Calculated properties

AgAuIn<sub>2</sub>Te<sub>4</sub> in No. 42 by DFT-r2SCAN → mean interatomic distance between silver and its 3 nearest neighbouring atoms 2.700 angstrom
BaWF<sub>6</sub> in No. 225, -2% strain applied along the [001] axis by DFT-r2SCAN (remark: doubtful: the average over energy may be far from the value at the Fermi level itself, and can even change the other way) → mean density of states in a window of roughly ±0.2 eV centred on E<sub>F</sub> 1.954 states/eV per atom
BiAuF<sub>6</sub> in No. 225 by MACE-MPA-0 (machine-learned potential) (remark: without LO-TO splitting) → highest optical phonon frequency at Γ 459 cm-1
RuNiGaAl in Pmmm by DFT-HSE06 → lowest optical-branch frequency at the BZ center (negative for an imaginary mode) 156.1 cm-1
Sr<sub>2</sub>CaIn<sub>3</sub>Bi<sub>6</sub> in No. 12, sheared by +3% between the [001] and [010] axes by PET-OMat-S (machine-learned potential) (remark: without LO-TO splitting) → highest optical phonon frequency at Γ 150 cm-1
FrOsF<sub>6</sub> in No. 166 by r2SCANh → V/N 20 Å^3/atom
MoVS<sub>4</sub> in No. 10 by rVV10 → density 4.234 g/cc, average nearest-neighbor distance ⟨d<sub>NN</sub>⟩ 2.393 angstrom, unit-cell edge length a 5.622 angstrom, cell length b 3.244 angstrom, lattice parameter c 5.916 angstrom, angle β between the conventional lattice vectors a and c 90.03 degrees
Cu<sub>2</sub>Sc<sub>2</sub>S<sub>3</sub>Te in No. 5 by DFT-r2SCAN → ΔE<sub>f</sub> -1.3 eV/atom
InAl2NAs2 in I-4m2 by DFT-PBEsol (remark: without LO-TO splitting) → highest optical phonon frequency at Γ 434 cm-1
DySc4 in I4/mmm by MACE-MPA-0 (machine-learned potential) → lowest optical-branch frequency at the BZ center (negative for an imaginary mode) 79.28 cm-1
beryllium hydride in No. 122, under uniaxial strain of -3.6% in the [100] direction, other dimensions fixed by DFT-HSE06 → calculated E<sub>g</sub>^dir 7.023 eV
Ba<sub>2</sub>Fe<sub>2</sub>Rh<sub>2</sub>SbAs<sub>3</sub> in No. 5 by DFT-HSE06 → calculated energy gap 0.0 eV
Zn<sub>4</sub>S<sub>2</sub>SeTe in No. 38 by SevenNet-0+D3(BJ) (machine-learned potential) → lowest optical-branch frequency at the BZ center (negative for an imaginary mode) 47.97 cm-1
In<sub>2</sub>Sb<sub>2</sub>S<sub>3</sub>Se<sub>3</sub> in No. 160 by TM → harmonic mean of the directional hole effective masses 0.873 m0
Ga<sub>3</sub>AlN<sub>3</sub>As in No. 6 by r2SCAN-L → ΔE<sub>f</sub> -0.5 eV/atom
disodium cyanamide in No. 12 by DFT (LDA) (remark: doubtful: it includes the strain energy of another functional's geometry) → ΔE<sub>f</sub> -0.6 eV/atom
Ti<sub>3</sub>Ir<sub>2</sub>PtAl<sub>3</sub> in No. 189 by DFT-HSE06 → ΔE<sub>f</sub> -1.1 eV/atom
TiNi5P in P4/mmm by HISS (remark: without LO-TO splitting) → highest optical phonon frequency at Γ 396 cm-1
Ti<sub>4</sub>O in No. 221 by DFT-r2SCAN → mean density of states in a window of roughly ±0.2 eV centred on E<sub>F</sub> 0.697 states/eV per atom
ordered Mg<sub>0.5</sub>Zn<sub>0.5</sub>Se in No. 160, biaxially strained by -2.4% in the (0001) plane by DFT-HSE06 → calculated E<sub>g</sub>^dir 2.807 eV
Ag<sub>4</sub>IrCu in No. 97 by PET-OMat-S (machine-learned potential) → lowest optical-branch frequency at the BZ center (negative for an imaginary mode) 39.09 cm-1
TaPt in No. 129 by PET-OMAD-S (machine-learned potential) → single-crystal elastic constant C44 128.5 GPa, Poisson's ratio (Hill) 0.353
InAlPSb in No. 17 by DFT-HSE06 → V/N 27 Å^3/atom
MgAgCl<sub>3</sub> in No. 162 by evGW0@r2SCAN → calculated energy gap 5.8 eV